Calculated properties

The surface step with line direction [1-12] on the (110) plane of elemental rhodium (Fm-3m, no. 225) (not reconstructed, height of one monolayer) was studied in RPBE on rescaled PBEsol geometries (remark: the same calculation in r2SCAN+rVV10 missed its lab check; not converged with the slab's thickness or the k-mesh), where its E_step per unit length (extrapolated to L → ∞ from terrace widths L = 4.4–13.1 Å) equals 47.9 meV/Å.